Simulation summary

1. InF₃(011̄2) facet, ligand transfer F* + SiHCl(CH3)2 → Cl* + SiHF(CH3)2, which hands Cl to a top In atom (originally bonded to 6 F), 1.17 nm² cell: ωB97M-V//r²SCAN+rVV10 (remark: not checked against measurements) E_ads before reaction (negative = bound) -0.47 eV, reaction energy at infinite separation of both reactants and products -0.71 eV, reaction energy from the separated reactants to the adsorbed products, before desorption -1.20 eV, desorption energy of the volatile product 0.49 eV
2. near-interfacial Ge DB with three back bonds to Si in a stack of SiO₂ on strain-relaxed (001) Si₀.₇₅Ge₀.₂₅, 0.6 Å into the Si0.75Ge0.25 from interface 2: hybrid DFT (HSE06) (remark: one site in one model; one charge is only metastable; this method failed its lab check on Si and SiC) defect transition level (+1/0) above E_V of Si₀.₇₅Ge₀.₂₅ -0.33 eV, distance below the Si₀.₇₅Ge₀.₂₅ CBM of the Fermi level at which charge states +1 and 0 have equal formation energy 1.34 eV, (+1/0) charge transition level above the a-SiO₂ VBM 3.70 eV, (+1/0) charge transition level below the CBM of amorphous SiO₂ 3.77 eV
3. one Pb atom on substrate-free graphene with a hexagonal six-atom vacancy whose 6 undercoordinated edge atoms are exchanged for O, where it lands, in a periodic sheet of 66 atoms: r²SCAN+rVV10 vacuum level on the atom's side minus Fermi level 3.25 eV
4. gas-phase reaction Al(CH3CH(CH3)O)(CH3)2 + Si(OH)(NH2)3 → Al(CH3CH(CH3)O)(OSi(NH2)3)(CH3) + CH4, second reactant: a molecular model of a silanol on nitride; surface modeled: silicon nitride: ωB97X-D3(BJ) (remark: the new group bends back onto the metal, which a surface may not allow) Al-O distance (new bond, first product) 1.79 Å, Al-O Mayer BO (bond formed, product 1) 0.87, Hirshfeld charge of Al in the first product 0.52 e
5. gas-phase ion-pair formation e⁻ + [LiH]2 → LiH⁺ (as loosely held pieces) + LiH⁻ + e⁻: B2GP-PLYP-D3(BJ)//ωB97X-D3(BJ) (remark: not checked against measurements) thermodynamic threshold energy at 0 K 9.31 eV
6. dissociative electron attachment to gas-phase Co(NH₂)₂ forming NH₂⁻ and Co(NH₂): r²SCAN-D4//ωB97X-D3(BJ) (remark: not checked against measurements) thermodynamic threshold energy at 0 K 2.92 eV
7. SiH₄ on Ir(111) precovered with 0.25 ML O in fcc sites, (2×2) cell, coverage 0.98 per nm², intact: vdW-DF2 (remark: at best metastable, as a reacted form is lower in r2SCAN+rVV10) shortest H_ads–Ir_surf bond distance 1.89 Å
8. low quartz (silicon dioxide), vacant O site, net spin 0 μB at charge +2 and 1 μB at charge +1: DFT (r2SCAN) (remark: one charge is never the lowest (negative U); this method missed its lab check) transition level ε(+2/+1) measured from the VBM 2.34 eV, transition level ε(+2/+1) measured down from the CBM 4.27 eV